Calculated properties

Compound, Space group, expt., Theory, Remark, Result
Co2 Sn2 Th1, P4/nmm, -, DFT (r2SCAN), -, largest atom-resolved magnetic moment 1.35 μ_B; μ_0M_s 0.00 T; abs((N_↑ − N_↓)/(N_↑ + N_↓)) at EF 0.00 %
In16 S48 Sc15 V1, P1, -, HSE06+D3, the magnetic order is undecided, largest atom-resolved magnetic moment 1.75 μ_B; μ_0M_s 0.01 T
ilmenite-type NiMnO3, R-3, "ordered moment = 2.2 μB (for Mn, neutron diffraction), saturation magnetisation = 0.126 T (ilmenite, 298 K)", DFT (r2SCAN), -, largest atom-resolved magnetic moment 2.43 μ_B; μ_0M_s 0.25 T; magnetic energy difference ΔE = E_other − EFM (lowest-energy other order) -115 meV per magnetic atom
Cr1 Ga15 O48 Si16, Cm, -, DFT (r2SCAN), the magnetic order is undecided, largest atom-resolved magnetic moment 2.41 μ_B; μ_0M_s 0.04 T; magnetic energy difference ΔE = E_other − EFM (lowest-energy other order) 0.0 meV per magnetic atom